Simulation summary

When orthorhombic Sr2Ru4Si3Ge (Amm2) (external pressure of 10 GPa) is calculated with DFT-HSE06, the density of states within about 0.2 eV of the Fermi level is 0.146 states/eV per atom.
When orthorhombic Ti4PdAg (Cmmm) is calculated with OFR2, the density of states within about 0.2 eV of the Fermi level is 0.559 states/eV per atom.
When Sn7C (Pmm2) is calculated with DFT-r2SCAN, the density of states within about 0.2 eV of the Fermi level is 0.147 states/eV per atom.
We ran DFT-r2SCAN on cubic Fe2InGe (Fm-3m) (remark: not the ground state) and found that its density of states within about 0.2 eV of the Fermi level is 0.937 states/eV per atom, its mean Fermi velocity is 2.970 10⁵ m/s, its spin polarisation near the Fermi level is -72.86 % and its largest spin moment on one atom is 2.411 μB.
When hexagonal Sc3Al4Ge2 (P-62m) (using the Y3Al4Ge2 cell parameters) is calculated with DFT-HSE06, the density of states within about 0.2 eV of the Fermi level is 0.489 states/eV per atom.
When trigonal MoIr2Si2 (P-3m1) is calculated with DFT-HSE06, the density of states within about 0.2 eV of the Fermi level is 0.382 states/eV per atom, the shear modulus (Hill average) is 81.07 GPa, the Young's modulus (Hill average) is 218.8 GPa, the elastic constant C11 is 390.8 GPa, the elastic constant C12 is 167.5 GPa and the elastic constant C13 is 208.2 GPa.
When monoclinic PtNiTe4 (P2/m) is calculated with vdW-DF-cx, the density of states within about 0.2 eV of the Fermi level is 0.501 states/eV per atom.
When Hg4STe3 (R3m) (on the lattice of Cd4STe3) is calculated with DFT-r2SCAN, the density of states within about 0.2 eV of the Fermi level is 0.048 states/eV per atom.
When tetragonal YAu2Sn (I4/mmm) is calculated with r²SCAN+SOC, the density of states within about 0.2 eV of the Fermi level is 0.322 states/eV per atom and the mean Fermi velocity is 10.29 10⁵ m/s.
When rhombohedral V2MoN3 (R32) (using the Ta2MoN3 cell parameters) is calculated with r²SCAN-L, the density of states within about 0.2 eV of the Fermi level is 0.555 states/eV per atom.
We ran OFR2 on Ti3Ni3GeSi2 (P-62m) (on the lattice of Ti3Pd3GeSi2) and found that its density of states within about 0.2 eV of the Fermi level is 0.606 states/eV per atom.
We ran AM05 on tetragonal MnAgZnIn (P4mm) (remark: doubtful) and found that its density of states within about 0.2 eV of the Fermi level is 0.512 states/eV per atom and its spin polarisation near the Fermi level is -24.82 %.